Calculated properties

N2H4* dissociation to NH2NH* + H* on NH/Ir(211) with 9.1 NH species/nm², slab cell with a surface area of 1.09 nm² by rev-vdW-DF2 (remark: this method missed its lab check on clean surfaces' barriers; the layer rearranges into a higher form than its reference, and a lower one may exist) -> forward barrier Ea,fwd, referenced to the adsorbed reactant 1.34 eV, reverse activation barrier from the separately adsorbed products 0.94 eV, transition-state destabilization relative to the clean surface, both energies referenced to the gas (positive = less stable) 1.51 eV
reaction Rh(acac)(cod)* → Rh(CH3C(O)CHC(CH2)O)(cod)* + H* on Rh(111) precovered with 5.7 CO per nm², 1.57 nm² cell, acac: acetylacetonate, cod: 1,5-cyclooctadiene by r2SCAN+rVV10//rev-vdW-DF2 (remark: the same calculation in rev-vdW-DF2 missed its lab check on clean surfaces' barriers; the slab's lower magnetic state isn't used) -> forward barrier Ea,fwd, referenced to the adsorbed reactant 0.42 eV, transition-state destabilization relative to the clean surface, both energies referenced to the gas (positive = less stable) -0.34 eV
reaction Co(acac)3* → Co(acac)2* + acac* on Si-terminated CoSi2(111) precovered with 6.1 H per nm², 1.49 nm² cell, acac: acetylacetonate by RPBE//rev-vdW-DF2 (remark: DFT didn't follow the whole path; the reactant is unbound in this method, so this means little) -> forward barrier Ea,fwd, referenced to the adsorbed reactant 0.24 eV
MoO2I2* dissociation to MoOI2* + O* on CH3/Mo(321) with 7.2 CH3 species/nm², slab cell with a surface area of 1.11 nm² by rev-vdW-DF2 (remark: this method missed its lab check on clean surfaces' barriers; the layer rearranges into a higher form than its reference, and a lower one may exist; the saddle has no imaginary mode on a rigid slab; the search may have missed a lower arrangement of the layer) -> forward barrier Ea,fwd, referenced to the adsorbed reactant 0.51 eV
dissociation of adsorbed Ru(C2H5)F4 into adsorbed Ru(C2H4)F4 and H on the Al/Ru-terminated RuAl(110) surface by RPBE//rev-vdW-DF2 -> forward barrier Ea,fwd, referenced to the adsorbed reactant 1.33 eV
SiH2Cl2* → SiH2Cl* + Cl* on Ni/Si-terminated NiSi(111) with 1.3 iPr-amd per nm², 1.54 nm² cell, iPr-amd: N,N'-diisopropylacetamidinate by optB88-vdW//rev-vdW-DF2 (remark: the same calculation in rev-vdW-DF2 missed its lab check on clean surfaces' barriers) -> forward barrier Ea,fwd, referenced to the adsorbed reactant 0.60 eV, reverse activation barrier from the separately adsorbed products 1.72 eV, transition-state energy referenced to the vapour-phase reactant -0.08 eV
the reaction HCOOH* → HCO* + OH* on Ru(0001) precovered with 1.3 cod per nm², 1.59 nm² cell, cod: 1,5-cyclooctadiene by rev-vdW-DF2 (remark: this method missed its lab check on clean surfaces' barriers) -> forward barrier Ea,fwd, referenced to the adsorbed reactant 0.15 eV, reverse activation barrier from the separately adsorbed products 0.66 eV
the reaction Ti(N(CH3)2)Cl* → TiCl* + N(CH3)2* on Si/Ti-terminated C54-TiSi2(131) (axes a < b < c) by rev-vdW-DF2 (remark: this method missed its lab check; the saddle has no imaginary mode on a rigid slab) -> forward barrier Ea,fwd, referenced to the adsorbed reactant 1.37 eV